Simulation summary

With r2SCAN, we obtain for trigonal SiSn in P-3m1 (-1% [11-20] uniaxial strain) a V/N of 27 Å³/atom.